Calculated properties

Calculations on the (10-1) surface of monoclinic La2SiO5 with r²SCAN yield a valence band maximum below the vacuum level of 6.0 eV.

With r²SCAN, we obtain for the (0001) surface of PdMnTeO6 (P-31c) a valence band maximum below the vacuum level of 6.1 eV.

With r²SCAN, we obtain for the (111) surface of DyHoErYO6 (Ibca) (remark: 4f levels left out) a valence band maximum below the vacuum level of 5.7 eV.

Calculations on the (20-1) surface of WLiO2 (P-1) with r²SCAN yield a valence band maximum below the vacuum level of 3.9 eV.

With r²SCAN, we obtain for the (010) surface of Zn2CaRb2Si2H10 (P-1) a valence band maximum below the vacuum level of 4.4 eV.

With r²SCAN, we obtain for the (010) surface of MoBe3N4 (Pmn21) a valence band maximum below the vacuum level of 6.2 eV.

Calculations on the (110) surface of Ga2SiO5 (Pnnm) with r²SCAN yield a valence band maximum below the vacuum level of 7.7 eV.

With r2SCAN+rVV10, we obtain for the (0001) surface of Pa3AgO8 (P-3m1) a valence band maximum below the vacuum level of 6.1 eV.

Calculations on the (001) surface of Ca2Sb (I4/mmm) with r²SCAN yield a valence band maximum below the vacuum level of 2.6 eV.

With r²SCAN, we obtain for the (100) surface of Al2BeSiO6 (P21/c) a valence band maximum below the vacuum level of 7.6 eV.

Calculations on the (100) surface of Cu2BiTbO2S2 (P4mm) with r²SCAN (remark: 4f levels left out) yield a valence band maximum below the vacuum level of 3.9 eV.

Calculations on the (110) surface of Ti4GaTlO10 (I4/m) with r²SCAN yield a valence band maximum below the vacuum level of 6.6 eV.

Calculations on the (80-1) surface of NiMg4Cu4O9 (C2/m) with r²SCAN yield a valence band maximum below the vacuum level of 4.6 eV.

With r²SCAN, we obtain for the (0001) surface of LuMoP3O12 (R-3) a valence band maximum below the vacuum level of 8.0 eV.

Calculations on the (11-1) surface of PrLiO2 (P21/c) with r²SCAN (remark: 4f levels left out) yield a valence band maximum below the vacuum level of 4.2 eV.

With r²SCAN, we obtain for the (100) surface of PdK2Si5S12 (P4/mbm) a valence band maximum below the vacuum level of 5.5 eV.